## SrHfGeO5 [C2/c, no. 15]
r2SCAN + spin-orbit coupling results
VB spin splitting: 0.00 meV
VB spin-splitting coefficient α: 0.00 eV Å
conduction band spin-splitting energy: 0.00 meV
CB spin-splitting coefficient α: 0.00 eV Å

## CsYAs2S7 [C2, no. 5]
r2SCAN + spin-orbit coupling results
VB spin splitting: 0.00 meV
conduction band spin-splitting energy: 0.00 meV
CB spin-splitting coefficient α: 0.06 eV Å

## C12H16CdK2N12O16 [C2/m, no. 12]
r2SCAN + spin-orbit coupling results
VB spin splitting: 0.00 meV
VB spin-splitting coefficient α: 0.00 eV Å
conduction band spin-splitting energy: 0.00 meV
CB spin-splitting coefficient α: 0.00 eV Å

## Cs3AgMg2Cl8 [P-3m1]
r2SCAN + spin-orbit coupling results
VB spin splitting: 0.00 meV
VB spin-splitting coefficient α: 0.00 eV Å
conduction band spin-splitting energy: 0.00 meV
CB spin-splitting coefficient α: 0.00 eV Å

## cyclotriborazane (B3N3H12)
r2SCAN + spin-orbit coupling results
VB spin splitting: 0.00 meV
VB spin-splitting coefficient α: 0.00 eV Å
conduction band spin-splitting energy: 0.00 meV
CB spin-splitting coefficient α: 0.00 eV Å

## Sr5SiSb2 [Pnma]
r2SCAN + spin-orbit coupling results
VB spin splitting: 0.00 meV
VB spin-splitting coefficient α: 0.00 eV Å
conduction band spin-splitting energy: 0.00 meV
CB spin-splitting coefficient α: 0.00 eV Å

## Tl3Cd2F7 [I4/mmm, no. 139]
r2SCAN + spin-orbit coupling results
VB spin splitting: 0.00 meV
VB spin-splitting coefficient α: 0.00 eV Å
conduction band spin-splitting energy: 0.00 meV
CB spin-splitting coefficient α: 0.00 eV Å

## Li2HgSiO4 [I-42m, no. 121]
r2SCAN + spin-orbit coupling results
VB spin splitting: 43 meV
conduction band spin-splitting energy: 0.00 meV